Simulation summary

rev-vdW-DF2 gives the band of the O-H stretch of weakly hydrogen-bonded OH bonded to Al (one mode per cell) at the reacting site after the step O-H* + HfCl4 → O-HfCl3* + HCl on AlN(10-10) passivated with one OH group on every outermost Al and one H atom on every outermost N (simulation cell of 0.9 nm²) (remark: the product may have lower forms) a harmonic frequency of 3689 1/cm.